Within LAK on r²SCAN geometries, an O atom (bonded to 1 Ga and 2 Zn; to 1 In, 1 Ga and 2 Zn without the defect; 3.00 Å from the defect) at an O vacancy (charge +2; the missing O was bonded to 1 Ga and 2 Zn; nearest metals Zn at 2.2 Å, Ga at 2.5 Å, Zn at 2.8 Å, Ga at 3.1 Å and Ga at 3.5 Å) in amorphous InGaZnO4 (remark: such values missed their lab check; a learned potential made the glass) is found to have an electric quadrupole coupling constant C_Q of the O-17 nucleus of 4.56 MHz.